Calculations on trigonal Mo2S5Te3Ti2 [P3m1, #156] (ε_[1-100] = +0.75%, uniaxial) with r²SCAN+D3(BJ) yield a calculated VBM–CBM gap of 0.00 eV.